## LaMn2AuTe2O12 [C2/c]
r2SCAN+U results
formation energy: -1.68 eV per atom

## Mg4InPTe4 [Cmc21]
hybrid DFT (HSE06) results
formation energy: -0.87 eV per atom

## PaPd6Bi [P4/mmm, #123]
DFT (LDA) results
formation energy: -0.54 eV per atom

## Rh3Pt4As4P10 [P21/c, #14]
DFT (r2SCAN) results
volume: 16.1 Å³ per atom

## Ca5Au2Pb4 [Pbam, #55]
DFT (r2SCAN) results
shear modulus: 20 GPa
Young's modulus: 52 GPa

## HfSeS [P-3m1, #164], (01-14) face
DFT (r2SCAN) results
surface energy: 0.43 J/m²

## Ba2Al(PO4)2(OH) [P21/m]
DFT (r2SCAN) results
formation energy: -2.91 eV per atom

## chalcopyrite In0.5Ga0.5P [I-42d, #122]
HSE06+D3 results
formation energy: -0.39 eV per atom

## Mg11InSe8S4 [P1, #1]
HSEsol results
computed band gap: 1.28 eV

## LaScW2N6 [C2/c, #15]
hybrid DFT (HSE06) results
computed least direct gap: 3.40 eV
computed band gap with spin-orbit coupling: 3.13 eV
density: 7.35 g/cm³
energy above competing phases: -12 meV/atom

## Ta5S [P4/nmm, #129]
r2SCAN+rVV10 results
formation energy: -0.36 eV per atom

## KMo4O6 [P4/mbm], (210) surface
DFT-PBEsol results
surface energy: 1.08 J/m²